DFT results

Q: What does PBEsol (partly with r2SCAN force constants) + T-matrix and Boltzmann transport give for an interstitial Na atom in α-Al₂O₃ (R3̄c, No. 167) (direction-averaged, q = +1, n_def = 1e20 cm⁻³, carrier-phonon scattering not included) (remark: the same calculation in r2SCAN missed its lab check on dopants that give free carriers; the defect's scattering is probably a little low)?
A: The lattice thermal conductivity (LTC) at T = 200 K is 56.4 W/mK, the lattice thermal conductivity (LTC) at T = 400 K is 22.5 W/mK and the lattice thermal conductivity (LTC) at T = 600 K is 14.8 W/mK.

Task: estimate the r2SCAN + T-matrix and Boltzmann transport result for Er at the C position in 3C-SiC (charge state +3, off-site Er (interstitial–vacancy-like), free-carrier scattering neglected, defect concentration 1×10²⁰ cm⁻³) (remark: this method missed its lab check on dopants that give free carriers; the defect's scattering is probably a little low; may not be converged in the phonon mesh).
Answer: lattice thermal conductivity (LTC) at T = 200 K 141 W/mK, lattice thermal conductivity (LTC) at T = 400 K 104 W/mK and lattice thermal conductivity (LTC) at T = 600 K 83.7 W/mK

Task: estimate the r2SCAN + T-matrix and Boltzmann transport result for P at the Mg position in cubic magnesium oxide (MgO) (Fm3̄m, No. 225) (+3 charge state, 1 × 10²⁰ defects per cm³, excluding phonon scattering by free carriers) (remark: this method missed its lab check on dopants that give free carriers; the defect's scattering is probably a little low).
Answer: lattice thermal conductivity (LTC) at T = 200 K 64.3 W/mK, lattice thermal conductivity (LTC) at T = 400 K 31.8 W/mK and lattice thermal conductivity (LTC) at T = 600 K 21.0 W/mK

Task: estimate the HSE06 (partly with r2SCAN force constants) + T-matrix and Boltzmann transport result for Sn on Sb's site in AlSb (F-43m) (charge -1, no free-carrier scattering, 1e20 defects/cm³) (remark: the same calculation in r2SCAN missed its lab check on dopants that give free carriers; the defect's scattering is probably a little low; the change in the bonds probably reaches beyond the atoms calculated).
Answer: lattice thermal conductivity (LTC) at T = 200 K 84.7 W/mK, lattice thermal conductivity (LTC) at T = 400 K 41.0 W/mK and lattice thermal conductivity (LTC) at T = 600 K 25.5 W/mK